crystal & symmetry & case & functional & density of electronic states g(E) within roughly 0.4 eV on either side of the Fermi level [states/eV per atom] \\
\hline
Cu4GaP10 & R3m & neutral Cu vacancy (6-fold site), 30-atom cell & r²SCAN & 0.368 \\
MgLaPd2Ga intermetallic & I-4m2, No. 119 & Zr_La center, substitution level 1/5 & optB88-vdW & 0.573 \\